{"formula": "Sr2HfTiO6", "sg": "P4/mmm, #123", "xc": "DFT-PBEsol", "energy of formation [eV/atom]": -3.34}
{"formula": "InAl3O6", "sg": "R3", "case": "-0.75% biaxial strain in the (10-10) plane", "xc": "DFT-PBEsol", "lattice constant c [Å]": 13.24, "density [g/cm³]": 5.132, "mean distance to the nearest neighbour [Å]": 1.896, "shortest distance from In to its first shell of neighbours [Å]": 2.055, "longest distance from In to its first shell of neighbours [Å]": 2.288, "strain normal to the (10-10) plane [%]": 0.522}